DFT results

PBEsol run on GaBi (P4/nmm), (001) surface plane, 9.4 Å thick film finished: mean nearest-neighbour (NN) spacing = 2.887 angstrom, z_max − z_min of the slab's atomic positions = 8.075 angstrom, shortest nearest-neighbor distance = 2.861 angstrom
PBE run on MoGaSi (P3212), (0001) surface, 8.8 Å film finished: mean nearest-neighbour (NN) spacing = 2.567 angstrom, z_max − z_min of the slab's atomic positions = 6.900 angstrom, shortest nearest-neighbor distance = 2.485 angstrom
PBE run on cristobalite-type GeO₂ (P4₁2₁2), (001) surface plane, 9.1 Å thick film finished: mean nearest-neighbour (NN) spacing = 1.735 angstrom, z_max − z_min of the slab's atomic positions = 8.685 angstrom, shortest nearest-neighbor distance = 1.639 angstrom
PBEsol run on FeCl₃, 2D form (remark: not the ground state) finished: mean nearest-neighbour (NN) spacing = 2.375 angstrom, distance between the outermost atomic planes = 2.739 angstrom, lattice parameter a = 6.048 angstrom, mean interatomic distance between iron and its 6 nearest neighbouring atoms = 2.375 angstrom
r2SCAN run on MgO (F4̄3m), (110) surface plane, 6.5 Å thick film finished: mean nearest-neighbour (NN) spacing = 1.905 angstrom, z_max − z_min of the slab's atomic positions = 4.737 angstrom, shortest nearest-neighbor distance = 1.868 angstrom
PBEsol run on Ga₃AlP₃As (R3m), (112̄0) surface plane, 5.8 Å thick film finished: mean nearest-neighbour (NN) spacing = 2.352 angstrom, z_max − z_min of the slab's atomic positions = 4.531 angstrom, shortest nearest-neighbor distance = 2.320 angstrom
PBEsol run on CSi₃ (R3m), (112̄0) surface plane, 10.2 Å thick film finished: mean nearest-neighbour (NN) spacing = 1.998 angstrom, z_max − z_min of the slab's atomic positions = 9.903 angstrom, shortest nearest-neighbor distance = 1.828 angstrom
PBE+D3(BJ) run on HfSeTe (P3m1), sheet, 3 layers finished: mean nearest-neighbour (NN) spacing = 2.737 angstrom, distance between the outermost atomic planes = 16.15 angstrom, mean interlayer d-spacing = 6.385 angstrom
PBE run on EuCd₂As₂ (P3̄m1), (0001) surface plane, 14.5 Å thick film finished: mean nearest-neighbour (NN) spacing = 2.794 angstrom, z_max − z_min of the slab's atomic positions = 12.13 angstrom, shortest nearest-neighbor distance = 2.668 angstrom
PBEsol run on SnSb (I-4m2), (100) surface, 8.9 Å film finished: mean nearest-neighbour (NN) spacing = 2.997 angstrom, z_max − z_min of the slab's atomic positions = 5.843 angstrom, shortest nearest-neighbor distance = 2.988 angstrom
PBE+D3(BJ) run on W3ReS6Se2 (Cm), sheet, 1 layer finished: mean nearest-neighbour (NN) spacing = 2.425 angstrom, distance between the outermost atomic planes = 3.456 angstrom, lattice parameter a = 3.174 angstrom, lattice constant b = 10.92 angstrom
LDA run on wurtzite BN, (112̄0) surface plane, 6.4 Å thick film finished: mean nearest-neighbour (NN) spacing = 1.481 angstrom, z_max − z_min of the slab's atomic positions = 4.970 angstrom, shortest nearest-neighbor distance = 1.404 angstrom
PBEsol run on orthorhombic NiSi (Pnma), (001) surface plane, 5.5 Å thick film finished: mean nearest-neighbour (NN) spacing = 2.224 angstrom, z_max − z_min of the slab's atomic positions = 3.857 angstrom, shortest nearest-neighbor distance = 2.198 angstrom
PBEsol run on Ta₂O₅ (Pmmn), (010) surface plane, 19.5 Å thick film finished: mean nearest-neighbour (NN) spacing = 1.929 angstrom, z_max − z_min of the slab's atomic positions = 17.52 angstrom, shortest nearest-neighbor distance = 1.880 angstrom
PBE run on PdNiGeSi (Pmn2₁), (100) surface plane, 5.2 Å thick film finished: mean nearest-neighbour (NN) spacing = 2.333 angstrom, z_max − z_min of the slab's atomic positions = 3.463 angstrom, shortest nearest-neighbor distance = 2.261 angstrom
PBEsol run on tetragonal MoSi₂, (100) surface plane, 4.8 Å thick film finished: mean nearest-neighbour (NN) spacing = 2.535 angstrom, z_max − z_min of the slab's atomic positions = 3.017 angstrom, shortest nearest-neighbor distance = 2.528 angstrom
PBEsol run on LaSe, (110) film, about 8 Å thick, with Lu for the outermost La finished: mean nearest-neighbour (NN) spacing = 2.838 angstrom, distance between the outermost atomic planes = 6.341 angstrom, distance from a substituted site to the nearest host atom in the film = 2.674 angstrom
PBE run on hcp Co (P63/mmc), (10-10) surface, 13.0 Å film finished: mean nearest-neighbour (NN) spacing = 2.450 angstrom, z_max − z_min of the slab's atomic positions = 11.34 angstrom, shortest nearest-neighbor distance = 2.421 angstrom
PBEsol run on PtPdSi₂ (Pmc2₁), (010) surface plane, 6.0 Å thick film finished: mean nearest-neighbour (NN) spacing = 2.372 angstrom, z_max − z_min of the slab's atomic positions = 4.698 angstrom, shortest nearest-neighbor distance = 2.341 angstrom
PBE run on Ga₅Sb₄Bi (R3m), (112̄0) surface plane, 8.9 Å thick film finished: mean nearest-neighbour (NN) spacing = 2.693 angstrom, z_max − z_min of the slab's atomic positions = 7.581 angstrom, shortest nearest-neighbor distance = 2.668 angstrom
r2SCAN run on Ti2MoSi6 (C222), (001) surface, 6.5 Å film finished: mean nearest-neighbour (NN) spacing = 2.554 angstrom, z_max − z_min of the slab's atomic positions = 4.396 angstrom, shortest nearest-neighbor distance = 2.539 angstrom
PBEsol run on CdSnP₂ (P3m1), (112̄0) surface plane, 6.2 Å thick film finished: mean nearest-neighbour (NN) spacing = 2.477 angstrom, z_max − z_min of the slab's atomic positions = 4.738 angstrom, shortest nearest-neighbor distance = 2.400 angstrom
PBE run on Mg₃O₂Se (P3̄m1), (112̄0) surface plane, 9.9 Å thick film finished: mean nearest-neighbour (NN) spacing = 2.124 angstrom, z_max − z_min of the slab's atomic positions = 10.10 angstrom, shortest nearest-neighbor distance = 2.012 angstrom
PBE run on Y₂Pt₂BiSb (R3m), (112̄0) surface plane, 9.4 Å thick film finished: mean nearest-neighbour (NN) spacing = 2.791 angstrom, z_max − z_min of the slab's atomic positions = 7.609 angstrom, shortest nearest-neighbor distance = 2.700 angstrom